Calculated properties

3C-SiC, B_C defect, 3C, q = +1, S = 1, ~C_3v / DD-PBE0 on HSE06 geometries (remark: such values missed their lab check; the ground state is unsure; not corrected for spin contamination) / zero-field splitting D (spin-spin part only): 2997 MHz / size of the zero-field splitting E (spin-spin part only): 0.00 MHz